Within harmonic transition-state theory on optB88-vdW//rev-vdW-DF2, the reaction SiCH₃(a) → CH₃(a) + Si(a) on Mo₃Si(110) (Si termination) (remark: the same calculation in rev-vdW-DF2 missed its lab check on barriers) is found to have a log10 of the forward rate constant in s⁻¹ at 200 °C of 1.0, a log10 of the forward rate constant in s⁻¹ at 300 °C of 2.9, a log10 of the forward rate constant in s⁻¹ at 400 °C of 4.3 and a log10 kb (s⁻¹ per site, unit coverages) at 300 °C of 4.0.

SiHBr₂ adsorbed on the Si-terminated (112) surface of tetragonal MoSi₂ was studied in rev-vdW-DF2 (remark: this method missed its lab check), where its formation energy E_f with respect to gaseous HBr, SiH₄ and H₂ equals -2.67 eV.

An In atom (bonded to 6 O; 3.05 Å from the defect) at interstitial H (charge +1; as a hydroxyl; nearest metals In at 2.5 Å, In at 2.5 Å, In at 3.0 Å, In at 3.0 Å and In at 3.0 Å) in amorphous In-Ga-Zn oxide (In:Ga:Zn = 5:1:3) was studied in r²SCAN (remark: not checked against measurements; a learned potential made the glass; without the cell's charged background, about 0.2 eV higher per unit of positive charge; with the core hole its sign may differ), where its In 1s BE shift (initial state only) vs. mean In BE of the defect-free film equals -0.30 eV and its initial-state In 1s core-level binding energy shift relative to the same atom in the defect-free structure equals 0.12 eV.

Within LAK on r2SCAN geometries, an O atom (bonded to 3 In at 2.05 to 2.08 Å) in amorphous-phase In₂O₃ (defect-free, quenched sample 2) (remark: such values missed their lab check; a learned potential made the glass) is found to have a ¹⁷O NMR quadrupolar coupling parameter C_Q of 4.39 MHz.

Within r²SCAN, B on the Si site in 3C-silicon carbide (in its lowest form at each charge) (remark: not checked against measurements) is found to have an ε(1-/0) − Ev of 0.13 eV, a pressure coefficient of the (0/-1) transition level relative to the valence band maximum of -11 meV/GPa and a pressure coefficient of the depth of the (0/-1) charge transition level below the conduction band edge of 8 meV/GPa. In the lab, SiC (3C, F-43m) shows a defect level above the valence band of 350 meV (for B, shallow acceptor).

O_i in a-In-Ga-O (In:Ga = 3:1) (at a site where it rests at charge 0 as a peroxide ion, with O bonded to In at 2.11 Å, In at 2.13 Å, and O bonded to In at 2.12 Å, Ga at 2.14 Å) was studied in DD-PBE0 (remark: a learned potential made the glass; not checked against measurements, and a related check on crystals missed; one site in one model; includes a lasting rearrangement of the glass), where its Ec − ε(2-/0) equals 0.97 eV and its ε(2-/0) − Ev equals 2.02 eV.

Mn on Ga's site in wurtzite GaN in P63mc (net spin 4 μB at charge 0 and 5 μB at charge -1) was studied in HSE06 + one-dimensional multiphonon theory (remark: from an extrapolated curve; other routes probably dominate; such values missed their lab check badly, and real capture can be far faster), where its direct NMP hole capture cross section, 300 K, charge state -1 equals 5.1e-19 cm², its direct NMP hole capture cross section, 150 K, charge state -1 equals 4.7e-19 cm², its direct NMP hole capture cross section, 450 K, charge state -1 equals 9.4e-19 cm², its direct multiphonon rate coefficient for hole capture at room temperature into the defect with initial charge q = -1 equals 5.1e-12 cm³/s and its Ea of the hole-capture cross-section σp(T) around 300 K (initial charge state q = -1) equals 0.03 eV.

wurtzite AlN doped with In (16.7% of all cation sites), with the dopants restricted to alternating c-planes (stress-free, Al40In8N48 cell) was studied in r²SCAN (remark: the same calculation in r2SCAN+rVV10 missed its lab check), where its ε∞ (E ⊥ c) equals 4.56 and its high-frequency dielectric constant parallel to the c axis equals 4.78.

Within ωB97M-V//ωB97X-D3(BJ), the gas-phase dissociative ionization e⁻ + SnMe3(SiMe3) → SnMe2(SiMe3)⁺ + CH3 + 2 e⁻ (remark: not checked against measurements) is found to have a thermodynamic threshold (T = 0 K) of 8.84 eV.

Within transition-state theory on rev-vdW-DF2//r2SCAN+rVV10, the reaction O-HfCl(OH)2* + H2O → O-Hf(OH)3* + HCl (co-reactant's ligand exchange; following O-H* + HfCl4 → O-HfCl3* + HCl and then O-HfCl3* + H2O → O-HfCl2(OH)* + HCl and then O-HfCl2(OH)* + H2O → O-HfCl(OH)2* + HCl; the grafted Hf is bonded to one O and one OH of the surface) on α-cristobalite SiO2(101) with 4.9 single silanols per nm² (1.63 nm² cell) (remark: r2SCAN+rVV10 missed its lab check on barriers; the products lie above the transition state; the saddle may be that of another motion) is found to have a lg(k/s⁻¹), adsorbed state → TS, at 300 °C of 7.2 and a lg(k/s⁻¹), adsorbed state → TS, at 400 °C of 8.0.

Fᵢ diffusion in titanium disilicide in Cmcm (in the fastest direction, along [001], under 1 bar of F2, as if the solution stayed dilute and no compound formed) was studied in r2SCAN+rVV10 + harmonic transition-state theory on rescaled r2SCAN geometries and vibrations (remark: not checked against measurements), where its log10 permeability in atoms/(m·s) at 100 °C equals 7.5, its log10 permeability in atoms/(m·s) at 400 °C equals 12.1 and its log10 permeability in atoms/(m·s) at 800 °C equals 14.3.

the gas-phase dissociative electron attachment e⁻ + nPr → C2H5⁻ + CH2 (parent molecule: propyl radical) was studied in CCSD(T)//ωB97X-D3(BJ) (remark: not checked against measurements), where its thermodynamic threshold (T = 0 K) equals 4.37 eV.

Within LAK on r2SCAN geometries, an O atom (bonded to 3 In and 1 Zn; 3.40 Å from the defect) at an O vacancy (charge 0; the missing O was bonded to 2 In and 1 Zn; nearest metals Zn at 1.7 Å, In at 1.7 Å, In at 2.1 Å, In at 3.2 Å and In at 3.4 Å) in amorphous indium zinc oxide with an atomic In:Zn ratio of 1:1 (remark: such values missed their lab check; a learned potential made the glass) is found to have a ¹⁷O NMR quadrupolar coupling parameter C_Q of -1.19 MHz.

Within PBE0-D3(BJ)//ωB97X-D3(BJ), the gas-phase dissociative electron attachment e⁻ + Mo(NtBu)2H2 → Mo(NtBu)2H⁻ + H (remark: not checked against measurements; a ground state's spin is unsure) is found to have a thermodynamic threshold (T = 0 K) of 1.69 eV.

dicobalt hexacarbonyl tert-butylacetylene adsorbed on fluorinated β-Ga2O3(010), with 2.9 terminal F and 8.7 bridging F per nm² (coverage 0.73 per nm², intact) was studied in ωB97M-V//r2SCAN+rVV10 (remark: not checked against measurements; the surface is metastable, as it has a lower form), where its Ead (negative values indicate attraction to the surface) equals -1.40 eV.

Within ωB97X-D3(BJ), gaseous RuHF3⁻ (quartet, anion of: trifluorohydridoruthenium) is found to have a Hirshfeld charge q(Ru) of 0.37 e, a Hirshfeld charge q(H) of -0.17 e, a Hirshfeld q_min(F) of -0.44 e, a most positive Hirshfeld charge on a single F atom of -0.38 e, a Hirshfeld spin population on the Ru atom of 2.57 and a Hirshfeld spin population on the H atom of 0.02.

the gas-phase dissociation MoI4⁻ → MoI3⁻ + I was studied in ωB97M-V//ωB97X-D3(BJ) (remark: not checked against measurements; unsure, as CCSD(T) disagrees), where its dissociation energy D_0 equals 2.16 eV.

the Σ83 (119)[1-10] symmetric tilt grain boundary in diamond-cubic Ge was studied in HSE06 (remark: not checked against measurements; a lower structure may exist; may depend on the cell's size), where its W_sep (work of separation) equals 1.75 J/m^2.

Within HSE06 band edges on the r2SCAN+rVV10 line-up, the short-circuited MoN(0001)/Pca2_1-HfO₂(111)/MoN(0001) heterostructure with each electrode terminated by its Mo plane (6 cation planes thick, NiAs-type MoN strained to fit the film, abrupt single-domain model, polarization counted from cubic fluorite) (remark: this method missed its lab check; the electrode is strained by up to 5.9%) is found to have an electron barrier height for polarization directed away from the interface of 2.10 eV, a φBn at the interface where P points from the film into the electrode of 2.00 eV, a p-type Schottky barrier with polarisation pointing away from the interface of 4.02 eV and a Schottky barrier for holes ΦBp (P toward the contact) of 4.11 eV.

An O atom (bonded to 2 In and 1 Ga at 2.01 to 2.11 Å) in amorphous In-Ga oxide (In:Ga = 1:2) (defect-free, quenched sample 1) was studied in LAK on r2SCAN geometries (remark: such values missed their lab check; a learned potential made the glass), where its ¹⁷O NMR quadrupolar coupling parameter C_Q equals 4.86 MHz.

wurtzite AlN co-doped with Zn (12.5% of cation sites) and Ti (12.5% of cation sites) (stress-free, one quasi-random Al36Zn6Ti6N48 cell) was studied in r²SCAN (remark: the same calculation in r2SCAN+rVV10 missed its lab check), where its kt² equals 7.9 %.

Within r²SCAN, interstitial H in monoclinic ZrO2 in P21/c (charge +1, C1 symmetry, local vibrational mode: the highest of 2, mainly a stretch of O-H) is found to have a change in harmonic wavenumber upon deuteration at the defect's H site of -958.6 cm-1, a harmonic isotopic frequency ratio ω_H/ωD (D substituted for the H atom of the defect) of 1.375 and a ¹⁶O → ¹⁸O isotope shift of the harmonic frequency for an O atom 0.98 Å from the defect H atom of -10.9 cm-1.

The reaction [C6H4N3]* + HfCp(NMe2)3 → NMe2* + [C6H4N3]Hf(C5H5)(NMe2)2 (HfCp(NMe2)3 = (cyclopentadienyl)tris(dimethylamido)hafnium) at a full inhibitor layer of benzotriazole (bound by benzotriazole + NH2* → C6H4N3* + NH3; 3.4 per nm²) on amorphous Si₃N₄ with surface densities of 4.3 NH₂ and 4.3 NH per nm² (1.16 nm² cell) was studied in ωB97M-V//r2SCAN+rVV10 (remark: not checked against measurements; from a constrained structure, not a true saddle; its edge-sharing tetrahedra may be unusually reactive; one patch of a glass that a learned potential made; the slab has a lower form), where its ETS relative to the separated reactants equals 4.07 eV and its reaction barrier from the adsorbed state equals 4.93 eV.

the gas-phase oxidative addition Ru(Me-amd)2(CO) + H2 → RuH2(Me-amd)2(CO) (Me-amd: N,N'-dimethylacetamidinate) was studied in r2SCAN-D4//ωB97X-D3(BJ) (remark: the same calculation in ωB97M-V missed its lab check on transition metals' reaction enthalpies; a species has a lower, rearranged form), where its enthalpy change of the reaction at 298 K equals -2.0 kJ/mol.